Fe4 Ni1 Pt5 (space group P4/mmm) | DFT-PBEsol | density of states within about 0.4 eV of the Fermi level: 0.983 states/eV per atom | spin polarisation near the Fermi level: -23.74 % | largest spin moment on one atom: 2.901 μB
Cu2 Mg1 Sn1 Te4 (space group I-42m), bismuth incorporated on the tin sublattice (Bi_Sn), on 1 of 4 sublattice sites | DFT-PBEsol | substitution energy: 0.74 eV
Ge4 Pd2 Sc3 (space group C2/m), arsenic incorporated on the germanium sublattice (As_Ge) (9-fold site), on 1 of 12 sublattice sites | DFT-r2SCAN | lattice constant a: 10.58 Å | lattice constant b: 4.071 Å | lattice constant c: 7.930 Å | mean distance from the doped site to its 9 nearest neighbours: 2.755 Å | change in volume per atom: -0.027 %
Rh1 Ru1 Ti2 (space group Fm-3m), neutral ruthenium monovacancy (V_Ru), 32-site supercell | PBEsol+DMFT | largest lasting moment of a d shell in the paramagnet: 0.137 μB | largest instantaneous moment of a d shell: 1.584 μB